Calculated properties

Compound; Symmetry; System; Method; Result; measured
BaPt₅; P6/mmm; -; DFT (PBEsol); "direction-averaged Drude plasma frequency 4.360 eV; intraband plasma frequency ω_p (E ∥ ab) 4.033 eV; bare c-axis plasma frequency ω_p,c 4.951 eV; ρ × λ (directional average) 14.01 10⁻¹⁶ Ω m²; resistivity–mean free path product in the basal plane 16.86 10⁻¹⁶ Ω m²; ρλ along the c-axis 10.47 10⁻¹⁶ Ω m²"; -
CsCl-type TiCo; -; -; PET-OMat-S (machine-learned potential); average volume per atom 13.3 Å3/atom; -
yttrium hypocarbide electride; -; (0001) in-plane biaxial strain of +1.6%; HSE12s; theoretical energy band gap 0.00 eV; unstrained Y2C (R-3m): band gap 0 eV (metallic, no gap)
Mg₂Ge₃O₈; C2/m; -; DFT (PBEsol); CBM effective mass 0.33 mₑ; -
Sc₂GaN₃; I4/mmm; (001) in-plane biaxial strain of +1%; hybrid DFT (HSE06); "theoretical E_g^dir 1.595 eV; strain energy per atom 2.345 meV per atom; half-trace of the in-plane stress tensor (compression negative) 3.515 GPa"; -
CdHg₂Zn₂Se₅; R3m; (0001) in-plane biaxial strain of +3.6%; DFT (PBEsol); average volume per atom 27.1 Å3/atom; -
Cd₅SSe₃Te; R3m; under uniaxial strain of -2.4% in the [11-20] direction; PET-MAD-S 1.6 (machine-learned potential); lowest optical phonon frequency at Γ (imaginary shown as negative) 22.29 cm^-1; -
AsSeCl; P3m1; -; r2SCAN+D3(BJ); CBM effective mass 0.30 mₑ; -
In₅NP₄; I-4; -; DFT (PBEsol); "elastic stiffness coefficient c33 105.4 GPa; elastic stiffness coefficient c44 46.47 GPa; VRH Poisson's ratio 0.304; empirically estimated Vickers hardness 5.189 GPa; longitudinal wave speed c_L in a polycrystal 4.871 km s⁻¹; polycrystalline shear wave velocity 2.586 km s⁻¹"; -
trizinc divanadate (Zn₃V₂O₈); P-1; -; CHGNet 0.3.0 (machine-learned potential); lowest optical phonon frequency at Γ (imaginary shown as negative) 37.79 cm^-1; -
CaPdZnGa₂; I-4m2; -; DFT (LDA); heat of formation -0.56 eV/atom; -
CdCN2; R-3m; +0.75% uniaxial strain along [11-20]; DFT (PBEsol); static relative permittivity 12.2; -
SrPbSn₂O₆; R3; -; HLE17; direction-averaged hole mass m_h (harmonic mean) 1.907 mₑ; -
BaMnGa₂Ge; P4/mmm; (100) in-plane biaxial strain of +1.2%; WC; average volume per atom 21.1 Å3/atom; -
Ca₄Au₄Sb₃As; Imm2; -; DFT (PBEsol); heat of formation -0.82 eV/atom; -
Y₂WN₄; Fddd; lattice fixed to that of La₂WN₄; r2SCAN+D3(BJ); theoretical energy band gap 1.66 eV; -